{"compound": "ALD surface step HCOOH* + O* → HCOO* + OH* on Mo(110) with 6.2 nm⁻² of preadsorbed O", "system": "supercell area of 1.12 nm²", "method": "optB88-vdW//rev-vdW-DF2", "remark": "not checked against measurements; the layer rearranges into a higher form than its reference, and a lower one may exist", "ΔE of reaction with adsorbates at infinite separation [eV]": -0.45}
{"compound": "reaction Al(C2H5)(EtCp)* → Al(EtCp)* + C2H5* on Al-terminated RuAl(100)", "method": "r²SCAN+rVV10//rev-vdW-DF2", "remark": "this method puts whole depositions too far uphill", "ΔE of reaction with adsorbates at infinite separation [eV]": 0.40}
{"compound": "amorphous SiO2 with one OH group to six Si (modelled as Si36O75H6)", "system": "reaction Si-O + HCl → Si-Cl + H-O of one molecule with one Si-O bond, lowest found in a search over such bonds", "method": "PBE0-D3(BJ) on r²SCAN+rVV10 geometries", "remark": "the same calculation in r2SCAN+rVV10 missed its lab check on reaction energies; the glass is a bond-switching model", "ΔEr with respect to the isolated gas molecule and the empty glass host (exothermic if < 0) [eV]": -0.21}
{"compound": "hydroxylated monoclinic ZrO2(-111) facet bearing 4.5 bridging OH groups per square nanometer", "system": "reaction OH* + EtOH → OEt* + H2O (EtOH = ethanol), surface cell area 1.33 nm²", "method": "ωB97M-V//r²SCAN+rVV10", "remark": "not checked against measurements", "reaction energy from the separated reactants to the adsorbed products [eV]": -1.38, "ΔE_rxn (separated reactants → separated products) [eV]": -0.09, "by-product desorption energy [eV]": 1.30}
{"compound": "H-covered Ge(001)-2×1, strained by +1.5% in its plane", "system": "reaction H* + H* → H2(g) (recombinative desorption; both atoms leave one Ge atom) with both atoms from the first of two neighbouring top atoms that aren't dimerised (GeH-H and GeH-H), 2.64 nm² cell", "method": "r²SCAN+rVV10", "remark": "not checked against measurements", "overall reaction energy, products separated [eV]": 0.93, "E_rxn, adsorbed final state, no desorption [eV]": 1.01}
{"compound": "β-Ga2O3(010) slab with a fluorinated surface holding 11.6 F per nm²", "system": "ligand transfer F* + SiCl4 → Cl* + SiFCl3, which hands Cl to a top Ga atom (originally bonded to 3 F and 2 O; already with 2 Cl in place of as many F), 1.37 nm² supercell", "method": "rev-vdW-DF2//r²SCAN+rVV10", "remark": "not checked against measurements; other bonds change too; the surface is metastable, as it has a lower form", "ΔE_rxn (separated reactants → separated products) [eV]": -0.33, "reaction energy before product desorption, relative to the separated reactants [eV]": -0.64, "E_des of the gaseous product [eV]": 0.31}
{"compound": "amorphous Si3N4 with 4.3 NH2 and 4.3 NH per nm²", "system": "reaction CF3C2H4SH → C3H4F3S* + H* (by S-H scission, opening one of the surface's Si-N bonds), 1.16 nm² cell", "method": "r²SCAN+rVV10", "remark": "not checked against measurements; its edge-sharing tetrahedra may be unusually reactive; one patch of a glass that a learned potential made; the slab has a lower form", "reaction energy from the separated reactants to the adsorbed products [eV]": -0.59}
{"compound": "SiH3Br(ads) → SiH2Br(ads) + H(ads) on Si-terminated TaSi2(10-12)", "method": "rev-vdW-DF2", "remark": "not checked against measurements", "ΔE of reaction with adsorbates at infinite separation [eV]": -1.09}
{"compound": "dissociation of adsorbed SiHBr3 into adsorbed SiBr3 and H on W(110)", "method": "r²SCAN+rVV10//rev-vdW-DF2", "remark": "not checked against measurements", "ΔE of reaction with adsorbates at infinite separation [eV]": -2.35}
{"compound": "reaction Nb(N(CH3)2)2* → Nb(N(CH3)2)* + N(CH3)2* on Si-terminated NbSi2(10-12)", "method": "RPBE//rev-vdW-DF2", "remark": "this method puts whole depositions too far uphill", "ΔE of reaction with adsorbates at infinite separation [eV]": -0.34}
{"compound": "dissociation of adsorbed CO2 into adsorbed CO and O on Pt(111)", "method": "rev-vdW-DF2", "remark": "not checked against measurements", "ΔE of reaction with adsorbates at infinite separation [eV]": 0.09}
{"compound": "reaction Ru(acac)(CO)* → Ru(acac)* + CO* on Ru/Si-terminated CsCl-type RuSi(110)", "system": "acac: acetylacetonate", "method": "optB88-vdW//rev-vdW-DF2", "remark": "this method puts whole depositions too far uphill", "ΔE of reaction with adsorbates at infinite separation [eV]": 0.45}
{"compound": "porous OSG (SiCOH) network of composition Si27C18O45H54 with three Si atoms for every two methyl groups", "system": "reaction Si-O + H2O → Si-OH + H-O of one molecule with one Si-O bond, mean of representative bonds, n = 3", "method": "r²SCAN on r²SCAN+rVV10 geometries", "remark": "the same calculation in r2SCAN+rVV10 missed its lab check on reaction energies; the glass is a bond-switching model", "ΔEr with respect to the isolated gas molecule and the empty glass host (exothermic if < 0) [eV]": 0.12}
{"compound": "dissociation of adsorbed RhCl(PF3)2 into adsorbed Rh(PF3)2 and Cl on Rh(111)", "method": "RPBE//rev-vdW-DF2", "remark": "this method puts whole depositions too far uphill", "ΔE of reaction with adsorbates at infinite separation [eV]": -0.27}
{"compound": "amorphous SiO2 with 4.1 OH per nm²", "system": "reaction O-H* + O-Ru(C5H5)* → (O)2Ru* + CpH (later ligand exchange; following O-H* + RuCp2 → O-Ru(C5H5)* + CpH; the grafted Ru is bonded to one O and one OH of the surface), 1.45 nm² cell", "method": "ωB97M-V//r²SCAN+rVV10", "remark": "not checked against measurements; one patch of a glass that a learned potential made", "energy change of reaction to the separated products at the most favorable site identified [eV]": 3.51}
{"compound": "dissociation of H from adsorbed AlH2(N(CH3)3), leaving AlH(N(CH3)3)* with H* also adsorbed, on the Al/Rh-terminated (110) facet of RhAl", "method": "r²SCAN+rVV10//rev-vdW-DF2", "remark": "this method puts whole depositions too far uphill", "ΔE of reaction with adsorbates at infinite separation [eV]": -0.23}
{"compound": "reaction CH2C* → CH2* + C* on Si-terminated HfSi(210) (axes b < c < a)", "method": "rev-vdW-DF2", "remark": "not checked against measurements; the surface itself rearranges", "ΔE of reaction with adsorbates at infinite separation [eV]": 0.77}
{"compound": "dissociation of adsorbed AlHCl2 into adsorbed AlCl2 and H on Cu(111)", "method": "r²SCAN+rVV10//rev-vdW-DF2", "remark": "this method puts whole depositions too far uphill", "ΔE of reaction with adsorbates at infinite separation [eV]": -0.14}
{"compound": "clean Co(0001)", "system": "reaction Ru(tmm)(CO)3 → Ru(tmm)(CO)2* + CO* (Ru(tmm)(CO)3 = tricarbonyl(trimethylenemethane)ruthenium), surface cell area 0.84 nm²", "method": "optB88-vdW//r²SCAN+rVV10", "remark": "not checked against measurements", "reaction energy from the separated reactants to the adsorbed products [eV]": -2.80}
{"compound": "C6* (ring) → C6* (chain) on Ru(0001)", "system": "chain-C6: a chain of bare carbon atoms, ring-C6: a ring of bare carbon atoms", "method": "r²SCAN+rVV10//rev-vdW-DF2", "remark": "not checked against measurements", "ΔE of reaction with adsorbates at infinite separation [eV]": -0.69}
{"compound": "reaction Ir(acac)* → Ir(CH3C(O)CC(CH3)O)* + H* on Ir(111)", "system": "acac: acetylacetonate", "method": "r²SCAN+rVV10//rev-vdW-DF2", "remark": "this method puts whole depositions too far uphill", "ΔE of reaction with adsorbates at infinite separation [eV]": -0.25}
{"compound": "reaction H2* → 2 H* on Sc/Si-terminated ScSi(010) (axes c < a < b)", "method": "optB88-vdW//rev-vdW-DF2", "remark": "not checked against measurements", "ΔE of reaction with adsorbates at infinite separation [eV]": -0.60}
{"compound": "the reaction Mo(HI)(NH)I2* → Mo(NH)I2* + HI* on Mo/N-terminated β-Mo2N(001)", "method": "RPBE//rev-vdW-DF2", "remark": "this method puts whole depositions too far uphill; a bond is so stretched that an adsorbate may be little more than its pieces; the program warned about an electronic state", "ΔE of reaction with adsorbates at infinite separation [eV]": -0.27}
{"compound": "the reaction CH* → C* + H* on Al/Sc-terminated Al3Sc(111) precovered with 14.6 N per nm²", "system": "1.16 nm² cell", "method": "RPBE//rev-vdW-DF2", "remark": "not checked against measurements; the surface itself rearranges; the layer rearranges into a lower form than its reference; the layer rearranges into a higher form than its reference, and a lower one may exist; the layer has a lower arrangement that the search missed; may include a further rebuilding of the surface", "ΔE of reaction with adsorbates at infinite separation [eV]": -1.06}